r2SCAN meta-GGA gives an In atom (bonded to 5 O; 3.91 Å from the defect) at an O vacancy holding one H (charge -1; as H on metal; the missing O was bonded to 3 In and 1 Ga; nearest metals Ga at 1.8 Å, In at 2.2 Å, In at 2.4 Å, In at 2.5 Å and Ga at 3.4 Å) in amorphous In-Ga-Zn-O (In:Ga:Zn = 2:1:2) (remark: such values missed their lab check, which had only other elements; a learned potential made the glass; it may ionize in a larger cell; metals trap two of the electrons, and in HSE06 such forms are almost never as stable as charge +1; the sign means little, as η is near 1) a ¹¹⁵In quadrupolar coupling constant C_Q of -167 MHz and a η_Q of 0.95.
LAK on r2SCAN geometries gives an O atom (bonded to 3 Ga at 1.85 to 1.97 Å) in amorphous Ga2O3 (defect-free, quenched sample 6) (remark: such values missed their lab check; a learned potential made the glass; the sign means little, as η is near 1) a ¹⁷O QCC (C_Q) of -3.57 MHz.
DD-PBE0 on HSE06 geometries predicts that the H(i)–Li(Al) pair in AlN (charge 0, spin 1/2, about Cs symmetry, nucleus: Al with 4 N at 1.88 to 1.90 Å, 4.63 Å from the atom with the most spin, mean of 2 alike) has a ²⁷Al quadrupolar coupling constant of -2.09 MHz and an integrated spin magnetization in the atom's Voronoi volume of 0.003 electrons.
r2SCAN+rVV10 gives a shorted capacitor of polar (Pca21) Hf0.5Zr0.5O2 (111) between Rh(111) electrodes (6 cation planes thick, ordered alloy, fcc Rh strained to fit the film, abrupt single-domain model, polarization counted from cubic fluorite, with 1 O removed for each outermost cation at its top interface, polarized away from the top interface, at the interface that the polarization points away from) (remark: not checked against measurements) an areal density of O(film)–Rh(electrode) contacts of 2.2 per nm², a shortest O(film)–Rh(electrode) distance of 2.25 Å, an average contact length d_avg from oxygen in the film to rhodium in the electrode of 2.25 Å, an areal density of Hf(film)–Rh(electrode) contacts of 19.9 per nm², a shortest Hf(film)–Rh(electrode) distance of 2.49 Å and an average contact length d_avg from hafnium in the film to rhodium in the electrode of 3.05 Å.
LAK on r2SCAN geometries gives an O atom (bonded to 1 In, 1 Ga and 1 Zn at 1.84 to 2.12 Å) (the higher in coupling of 2 such) in amorphous In-Ga-Zn oxide (In:Ga:Zn = 1:3:6) (defect-free, quenched sample 5) (remark: such values missed their lab check; a learned potential made the glass) a ¹⁷O QCC (C_Q) of 5.00 MHz.
PBEsol on HSE06 geometries predicts that the W(Hf)–Sr(Hf) pair in monoclinic HfO2 (space group P21/c) (charge -2, spin 1, about C1 symmetry, nucleus: O with 1 W at 1.97 Å, 1 Hf at 2.00 Å and 1 Sr at 2.43 Å, 1.97 Å from the atom with the most spin) has a ¹⁷O isotropic hyperfine coupling constant of 2.05 MHz, a ¹⁷O dipolar hyperfine coupling T (A∥ = a_iso + 2T) of -2.64 MHz, an oxygen-17 quadrupole coupling constant (QCC) of -2.60 MHz and an integrated spin magnetization in the atom's Voronoi volume of 0.076 electrons.
DFT (PBEsol) predicts that Ge(i) in cubic Sc2O3 (in the most stable geometry along its diffusion pathway) (remark: not checked against measurements) has a defect relaxation volume for q = 0 of 15.2 Å^3.
HSE06 on r2SCAN geometries predicts that a Ga atom (bonded to 4 O; 2.71 Å from the defect) at an O vacancy holding one H (charge -1; as H on metal; the missing O was bonded to 3 In and 1 Ga; nearest metals In at 1.6 Å, Ga at 1.7 Å, In at 2.4 Å, In at 2.4 Å and Ga at 3.6 Å) in a-InGaO (In:Ga = 1:1) (remark: such values missed their lab check; a learned potential made the glass; metals trap two of the electrons, and in HSE06 such forms are almost never as stable as charge +1) has a ⁷¹Ga quadrupolar coupling constant C_Q of 17.0 MHz.
PBEsol ΔSCF on r2SCAN+rVV10 geometries gives a Hf atom (in C13H17HfO; bonded to O and 10 C, and to O of the surface) of reacted Hf(MeCp)2Me(OMe) (split into C13H17HfO (on O) and CH3 (on Cu)) on clean Cu2O(111) surface (adsorbate coverage of 0.81 per nm²) (remark: not checked against measurements; another termination may be more stable; the surface is metastable, as it has a lower form; includes a rearrangement of the slab; other products may be lower; less sure, as electrons probably drifted into a level that the hole pulls down; less sure for a transition metal in a compound) a core-level Hf 4f7/2 binding-energy shift (relative to Hf bonded to O and 11 C in gaseous Hf(MeCp)2Me(OMe)) of 0.60 eV.
optB88-vdW//rev-vdW-DF2 predicts that loss of one H atom from adsorbed NiHCl to the surface, forming NiCl* and H*, on Al-terminated Ni2Al3(10-11) (remark: this method puts whole depositions too far uphill) has a ΔE_rxn (species adsorbed separately) of -0.07 eV.
ωB97X-D3(BJ) gives the gas-phase protolysis PtH(MeCp)(CH3)2 + H2 → PtH2(MeCp)(CH3) + CH4 a Pt–H internuclear separation for the new bond in the first-listed product of 1.55 Å, a Mayer bond order of the new Pt-H bond in the first product of 0.87, a Hirshfeld charge of Pt in the first product of 0.34 e, a newly formed H–C bond distance in product 2 of 1.10 Å and a Mayer bond order of the new H-C bond in the second product of 1.00.
LAK with a full core hole on r2SCAN geometries gives an O atom (neighbours Zn at 1.97 Å (which has 4 O), Zn at 1.97 Å (4 O), Ga at 2.00 Å (5 O), Zn at 2.08 Å (4 O); 2.56 Å from the defect) at an O vacancy (charge +2; the missing O was bonded to 4 Zn; nearest metals Zn at 1.9 Å, Zn at 2.2 Å, Zn at 2.4 Å, Zn at 2.7 Å and Zn at 2.9 Å) in amorphous In-Ga-Zn oxide (In:Ga:Zn = 1:1:2) (1 eV broadening, energy scale calibrated to ZnO's measured peak) (remark: such values missed their lab check; a learned potential made the glass) an O K-edge absorption onset at a cross section of 0.25 Mb of 531.78 eV, an O K-edge absorption centroid position in the 528–548 eV window of 538.47 eV and an O K-edge XAS peak position (only peak) of 535.3 eV.
HSE06 hybrid DFT predicts that Co(Si) in Si2N2O (space group Cmc21) (charge -2, spin 3/2, about C1 symmetry, nucleus: Si with 1 O at 1.56 Å and 3 N at 1.74 to 1.75 Å, 3.13 Å from the atom with the most spin) (remark: the isotropic part lacks core polarization) has a ²⁹Si Fermi contact term of -4.62 MHz and a ²⁹Si anisotropic hyperfine parameter b (with A∥ = a + 2b) of -0.57 MHz.
r2SCAN meta-GGA gives Ca on Al's site in Ga7AlAs8 (space group F-43m) (an ordered alloy) an unpaired-electron count n_unp at a net charge of 0 of 1, an unpaired-electron count n_unp at a net charge of -1 of 0.0 and a m_loc(Ca), q = 0, PAW-sphere projection of 0.04 μ_B.
DD-PBE0 on HSE06 geometries gives Hg(Mg) in MgO (charge +1, spin 1/2, about D4h symmetry, nucleus: O with 5 Mg at 1.99 to 2.12 Å and 1 Hg at 2.29 Å, 2.29 Å from the atom with the most spin, mean of 2 alike) a ¹⁷O isotropic hyperfine coupling constant of 13.6 MHz, a ¹⁷O dipolar hyperfine coupling T (A∥ = a_iso + 2T) of 2.40 MHz, an oxygen-17 quadrupole coupling constant (QCC) of -1.00 MHz and an integrated spin magnetization in the atom's Voronoi volume of -0.020 electrons.
harmonic transition-state theory on r2SCAN+rVV10//rev-vdW-DF2 predicts that the reaction Ir(CH2CHCHCH2)(Cp)* → Ir(Cp)* + CH2CHCHCH2* on Ir(111) precovered with 7.4 O per nm² (supercell area of 1.61 nm²) (remark: the same calculation in rev-vdW-DF2 missed its lab check on clean surfaces' barriers; DFT didn't follow the whole path; may be too fast, as any rise to the separated fragments isn't counted) has a log₁₀ of the forward rate constant k_f (s⁻¹) at 200 °C of 1.8, a log₁₀ of the forward rate constant k_f (s⁻¹) at 300 °C of 3.9, a log₁₀ of the forward rate constant k_f (s⁻¹) at 400 °C of 5.3 and a decadic logarithm of the reactive sticking coefficient at 300 °C in the absence of blocking by the layer of -1.5.
r2SCAN meta-GGA predicts that N_O defect near the interface between amorphous Al2O3 and the amorphous InGaZn4O7 beneath it (2.3 Å into the amorphous Al2O3 from interface 1, at a site bonded to 4 Al, Fermi level at the VBM of amorphous InGaZn4O7, against N2 molecules and O2 molecules) (remark: one site in one model; includes a wider rearrangement of the stack; not converged with the cell's size; not checked against measurements) has a defect formation energy in charge state +5 of 2.37 eV, a defect formation energy in charge state +4 of 1.90 eV and a defect formation energy in charge state +3 of 2.89 eV.
rev-vdW-DF2 predicts that an ordered monolayer of the thiol C11H24OS (R-SH → RS* + H*, R = 11-hydroxyundecyl, H* on a surface anion) on pristine GaN(10-10) (3.04 molecules per square nanometre, with 1 in the computational cell) (remark: this kind of calculation missed its lab check; such changes were mostly too negative) has a coating-induced work function change Δφ from the vacuum level shift under flat-band conditions of -0.57 eV.
r2SCAN+rVV10 predicts that the etch step (*Si)(*SiH)2Si• + CHF3(g) → (*Si)(*SiH)2SiF + CHF2(g) (the dangling bond taking F from CHF3) on Si(110), with one H on each top Si atom (1.25 nm² cell) (remark: not checked against measurements) has an E_ads = E(surface + reactant) − E(surface) − E(reactant) of -0.18 eV, an E_rxn (non-interacting products minus non-interacting reactants) of -0.37 eV, a reaction energy ΔE_r (free reactants to adsorbed products, desorption excluded) of -0.51 eV and a desorption energy of the gas-phase product of 0.15 eV.
rev-vdW-DF2 gives the band of the C-C stretch of CH bonded to two C (mixed with the bend of CH bonded to two C and Co; the highest in wavenumber of 4 such; 2 modes per cell) at the reacting site after the step aniline → NHPh* + H* (aniline dissociates at a bond to H) on Co(0001) (clean) (0.8 nm² surface cell) (remark: not checked against measurements; the product may have lower forms) a per-cell infrared absorption intensity for light polarized normal to the surface of 0.8 km/mol.
ωB97M-V/SMD//B3LYP-D4 gives Ge–O bond cleavage in Ge(OH)F2-OSiH3 (a cluster model of SiGe oxide) by HCl in aqueous solution (associative route in 1 M pre-associated etchant with 3 extra explicit solvent waters) (remark: this method missed its lab check; another path, with a much lower barrier, may be taken instead) a gas-phase electronic component of the free-energy barrier at 25 °C of -26.3 kJ mol⁻¹, a continuum solvation contribution to the Gibbs energy of activation at 25 °C of 67.3 kJ mol⁻¹, a zero-point energy contribution to the Gibbs free energy of activation at 25 °C of -4.6 kJ mol⁻¹, a thermal enthalpy contribution to the Gibbs free energy of activation at 25 °C of 0.7 kJ mol⁻¹ and an entropic contribution (−TΔS‡) to the Gibbs free energy of activation at 25 °C of -3.9 kJ mol⁻¹.
HSE06 hybrid DFT predicts that Li(Al) in α-Al2O3 (M_tot = 0 μ_B at q = 0, M_tot = 1 μ_B at q = -1) has a mass-weighted structural difference ΔQ = (Σ m_i ΔR_i²)^½ between charge states 0 and -1 of 4.91 amu^½ Å and a max. atomic displacement, 0/-1 of 0.83 Å.
HSE06+D3(BJ) predicts that a V_S+NH defect near the interface of a-HfO2 on single-layer MoS2 (1.5 Å from interface 1 in monolayer MoS2) (remark: one site in one model; the passivant doesn't stay bonded at the defect; this method missed its lab check) has a 14N isotropic hyperfine interaction at the main spin-bearing atom, charge state +1 of 25.4 MHz.
r2SCAN with semicore states predicts that an O atom (bonded to 2 In and 2 Zn at 1.90 to 2.31 Å) in a-InZnO (In:Zn = 1:1) (defect-free quenched configuration #5) (remark: such values missed their lab check; a learned potential made the glass) has a ¹⁷O QCC (C_Q) of 1.57 MHz.
r2SCAN+rVV10 on rescaled r2SCAN geometries predicts that O at a vacancy trap on the Hf sublattice of HfB2 (space group P6/mmm) (O coordination: 1 B, incl. E_f(V_Hf) vs. elemental Hf, O source: H2O, H2 released) (remark: not checked against measurements) has a solution energy E_sol excluding zero-point energy of 7.34 eV and an energy of dissolution (r2SCAN ZPVE included) of 7.14 eV.
LAK ΔSCF on r2SCAN geometries gives an O atom (neighbours Ga at 1.87 Å (which has 4 O), Zn at 1.89 Å (4 O), In at 2.15 Å (6 O), In at 2.20 Å (6 O); 3.97 Å from the defect) at an O vacancy (charge 0; the missing O was bonded to 1 In and 2 Ga; nearest metals In at 1.3 Å, Ga at 1.8 Å, Ga at 2.4 Å, In at 3.3 Å and Zn at 3.5 Å) in amorphous In-Ga-Zn-O (In:Ga:Zn = 2:3:1) (remark: not checked against measurements; a learned potential made the glass) an O 1s chemical shift in binding energy, referenced to the average of all O sites in the defect-free film of 0.30 eV.
ωB97M-V/SMD//B3LYP-D4 predicts that OH⁻ attack on Si(SiH3)3–Cl (molecular model of silicon after a halogen etch) in water with rupture of the Si–Cl bond (etchant 1 mol dm⁻³, 1 additional explicit solvent water, direct route with no adduct) (remark: this method missed its lab check; with so few waters the separated reactants lie too high, so the etchant seems too reactive) has an electronic energy of the reactant complex relative to the isolated reactants of -18.1 kJ mol⁻¹ and an electronic energy of the product complex relative to the isolated reactants of -154.4 kJ mol⁻¹.
LAK on r2SCAN geometries predicts that F-43m CdTe containing 2.3×10²⁰ cm⁻³ of Li_Cd defects (1.56% of Cd sites) (periodically repeated neutral impurity, at the pure host's r2SCAN+rVV10 lattice constants, SOC not included) (remark: the same calculation in HSE06 missed its lab check) has a calculated band gap change of the undoped host at the same hole concentration in a jellium background of 0.003 eV, an increase in the absorption threshold energy on adding the same number of holes to the undoped host in jellium of 0.167 eV, a m*_opt (undoped host + jellium, same hole concentration) of 0.605 m0 and a bare plasma frequency ω_p of the pristine host at equal hole density in a uniform neutralising background of 0.717 eV.
HSE06 on r2SCAN+rVV10 geometries predicts that wurtzite ZnO with an oxygen vacancy at a 180° domain wall on the (11-20) plane (armchair inversion domain boundary, charge state 0, one defect per 116 Å² of wall area) (remark: not checked against measurements) has a binding energy between defect and domain wall, E_b > 0 for attraction of 0.112 eV and a magnitude of the defect energy difference between the two domains of 0.000 eV.
r2SCAN+rVV10 gives the etch step (*O)SiF3 + HF(g) + H2O(g) → *OH + H2O(g) + SiF4(g) (HF breaking the last Si-O back bond, with H2O as the proton's relay; once the site has reacted with 2 HF) on α-SiO2 (quartz) (10-10) with 7.6 vicinal Si–OH per nm² (cell area 1.31 nm²) (remark: the saddle covers only a later part of the step) a vibrational zero-point correction to ΔE‡ with respect to the pre-reaction adsorption complex of 0.01 eV and a zero-point energy difference, transition state minus isolated reactants of 0.17 eV.
r2SCAN+rVV10 predicts that the removal of one surface atom as H2O(g) on (010) surface of α-MoO3 with 1.5 HCl per nm² adsorbed on the clean surface (1.29 nm² supercell) (remark: not checked against measurements; an upper bound; the slab may be too thin) has an energy required for removal at the least strongly held site found, any ligands being taken from the surface of 1.05 eV.
rev-vdW-DF2 gives SiCl3N(C(CH3)(NCH(CH3)2))(CH(CH3)2) adsorbed on Ni/Si-terminated NiSi(010) (axes b < a < c) (remark: a lower, chelated state may have been missed) a minimum bond length from adsorbed-species carbon to surface silicon of 2.08 Å, a minimum bond length from adsorbed-species nitrogen to surface silicon of 1.76 Å, a C–C bond length in the adsorbate of 1.53 Å, a longest C-N bond length in the adsorbate of 1.50 Å, a N-Si bond length of the adsorbed species of 1.73 Å and a longest Si-Cl bond length in the adsorbate of 2.07 Å.